In3Sc2YN6 (C2/m), +1.5% equibiaxial strain in (010), other strain components zero / PBEsol / strain energy 6.811 meV/atom / mean in-plane normal stress in the tension-positive convention 6.226 GPa